Simulation summary

- iron cobalt aluminum carbide FeCo₂AlC [P4/mmm], biaxial ε∥ = +2%, (100) plane: DFT-r2SCAN (remark: without LO-TO splitting) ω_max(Γ) 701 cm⁻¹
- Sr₂Ca₂SbBiO [I4mm], uniaxial strain ∥ [001]: +2%: DFT-PBEsol (remark: without LO-TO splitting) ω_max(Γ) 285 cm⁻¹